DFT results

At the MACE-MPA-0 (machine-learned potential) level, Cl2CrF2K (P4/mmm) (remark: not the ground state) shows a mean atomic volume of 21.6 Å3/atom.